Calculated properties

With r2SCAN+rVV10 with HSE06 band edges, we obtain for MoTeS on ZrS2 (remark: this method failed a lab check: barrier for holes) a hole barrier from the lower sheet into the upper of -0.734 eV.
With r2SCAN+rVV10 with HSE06 band edges, we obtain for a WSi2N4/tin selenide heterobilayer (remark: this method failed a lab check: barrier for holes) a hole barrier from the lower sheet into the upper of 1.081 eV.